| crystal | system | functional | remark | ¹¹⁵In quadrupolar coupling constant C_Q [MHz] | electric field gradient asymmetry parameter |
|---|---|---|---|---|---|
| underdense amorphous InGaZnO4 of density 4.75 g/cm³ | In atom (bonded to 5 O; to 6 O without the defect; 2.43 Å from the defect) at an O vacancy (charge +2; the missing O was bonded to 3 In and 1 Ga; nearest metals In at 2.0 Å, Ga at 2.2 Å, In at 2.4 Å, In at 2.8 Å and Zn at 3.5 Å) | r2SCAN | such values missed their lab check, which had only other elements; a learned potential made the glass; the sign means little, as η is near 1 | 107 | 0.96 |